When O_i defect in amorphous In-Ga oxide, cation ratio In:Ga = 3:1 (at the position where it settles into a peroxide moiety at charge 0, one O threefold coordinated by In at 2.13, 2.32 and 2.38 Å, the other twofold at 2.14 and 2.15 Å) is calculated with r²SCAN (remark: a learned potential made the glass; not checked against measurements, and a related check on crystals missed; one site in one model; includes a lasting rearrangement of the glass), the (0/2−) defect level above the top of the valence band is 0.54 eV.
When B on C's site next to B on C's site in 3C-SiC (F-43m) (in its lowest form at each charge) is calculated with r²SCAN (remark: one charge would lose its carrier to a band; not checked against measurements), the (+/0) defect level above the top of the valence band is -0.04 eV, the dε(+1/0)/dP, referenced to the VBM is 0 meV/GPa and the rate of change with pressure of EC − ET for the (+1/0) level is -3 meV/GPa.
We ran HSE on As at the Se position (AsSe) in 2H-tungsten diselenide (#194) (remark: may be too deep; not checked against measurements) and found that its (0/−) defect level above the top of the valence band is 0.15 eV and its (0/−) defect level below the bottom of the conduction band is 1.36 eV.
When Mo at the Al position (MoAl) in wurtzite aluminum nitride is calculated with HSE (remark: less sure for a partly filled d or f shell; the host's gap may be too narrow), the (3+/2+) defect level above the top of the valence band is 1.04 eV, the (3+/2+) defect level below the bottom of the conduction band is 4.56 eV, the (2+/+) defect level above the top of the valence band is 1.62 eV, the (2+/+) defect level below the bottom of the conduction band is 3.98 eV, the (+/0) defect level above the top of the valence band is 3.76 eV and the (+/0) defect level below the bottom of the conduction band is 1.84 eV.
When W at an interstitial site (W_i) in c-boron nitride is calculated with r2SCAN with HSE06 band edges (remark: a lower state may be missing; not converged with the cell's size; spin-orbit coupling matters here, and is left out; less sure for a partly filled d or f shell; the host's gap may be too narrow), the (+/0) defect level above the top of the valence band is 2.59 eV and the (+/0) defect level below the bottom of the conduction band is 3.20 eV.
When Na at an interstitial site (Na_i) in β-gallium oxide is calculated with HSE06 + a hydrogenic model with r2SCAN's band mass (remark: a lower state may be missing; the host's gap may be too narrow; this method missed its lab check), the (+/0) defect level above the top of the valence band is 4.19 eV and the (+/0) defect level below the bottom of the conduction band is 0.03 eV.
We ran G0W0 from r2SCAN + r2SCAN relaxation energies on C at the O position (CO) in wurtzite beryllium oxide (#186) (remark: an unsure finite-size correction; the host's gap may be too narrow; not converged with the cell's size; not checked against measurements) and found that its (4+/3+) defect level above the top of the valence band is 2.50 eV.
We ran HSE on Pt at the Si position (PtSi) in β-silicon nitride (remark: spin-orbit coupling matters here, and is left out; less sure for a partly filled d or f shell; the host's gap may be too narrow) and found that its (+/0) defect level above the top of the valence band is 0.84 eV, its (+/0) defect level below the bottom of the conduction band is 4.92 eV, its (0/−) defect level above the top of the valence band is 2.06 eV, its (0/−) defect level below the bottom of the conduction band is 3.70 eV, its (−/2−) defect level above the top of the valence band is 3.22 eV and its (−/2−) defect level below the bottom of the conduction band is 2.55 eV.
When Mo at the Sc position (MoSc) in Al7 N8 Sc1 (#8) (chemically ordered alloy) is calculated with DD-RSH-CAM (remark: less sure for a partly filled d or f shell), the (0/−) defect level above the top of the valence band is 4.96 eV and the (0/−) defect level below the bottom of the conduction band is 1.06 eV.
When a substitutional N impurity neighboring a substitutional O impurity (NC–OC) in cubic diamond (carbon) (most stable geometry for each charge state) is calculated with r²SCAN, the (+/0) defect level above the top of the valence band is 1.79 eV, the dε(+1/0)/dP, referenced to the VBM is 11 meV/GPa and the rate of change with pressure of EC − ET for the (+1/0) level is -6 meV/GPa.
When W at the Sn position (WSn) in alpha-tin monoxide is calculated with r2SCAN+rVV10 with HSE06 band edges + a hydrogenic model with r2SCAN's band mass (remark: an unsure finite-size correction; spin-orbit coupling matters here, and is left out; less sure for a partly filled d or f shell; this method missed its lab check), the (2+/+) defect level above the top of the valence band is 0.23 eV, the (2+/+) defect level below the bottom of the conduction band is 0.04 eV, the (+/0) defect level above the top of the valence band is 0.26 eV and the (+/0) defect level below the bottom of the conduction band is 0.01 eV.
When Nb at the Mo position (NbMo) in 3R-molybdenum disulfide is calculated with HSE06 + a hydrogenic model with r2SCAN's band mass (remark: less sure for a partly filled d or f shell; this method missed its lab check), the (0/−) defect level above the top of the valence band is 0.08 eV and the (0/−) defect level below the bottom of the conduction band is 1.25 eV.
When Zn at the Al position (ZnAl) in Al3 N4 Y1 (#8) (ordered alloy, Wyckoff position 2a, coordinated by 4 N at an average distance of 1.96 Å) is calculated with DD-RSH-CAM (remark: this method missed its lab check), the (0/−) defect level above the top of the valence band is 1.17 eV and the (0/−) defect level below the bottom of the conduction band is 3.10 eV.
We ran r2SCAN with HSE06 band edges on S at the O position (SO) in LiNbO3-type lithium tantalate (remark: the host's gap is unsure) and found that its (4+/2+) defect level above the top of the valence band is 2.21 eV, its (4+/2+) defect level below the bottom of the conduction band is 3.23 eV, its (2+/0) defect level above the top of the valence band is 2.59 eV and its (2+/0) defect level below the bottom of the conduction band is 2.85 eV.
When Co on Ga's site in wurtzite GaN (P63mc) (net spin 5 μB at charge +1 and 4 μB at charge 0) is calculated with HISS (remark: this method missed its lab check), the (+/0) defect level above the top of the valence band is 0.04 eV and the (+/0) defect level below the bottom of the conduction band is 4.02 eV.
When an adatom of Na on free-standing monolayer 2H-MoSe2 is calculated with rev-vdW-DF2 (remark: depends on the cell's size; such values missed their lab check), the (+/0) defect level above the top of the valence band is 1.11 eV, the (+/0) defect level below the bottom of the conduction band is 0.38 eV and the charge-state transition energy E(+1/0) on the absolute vacuum scale is -4.42 eV.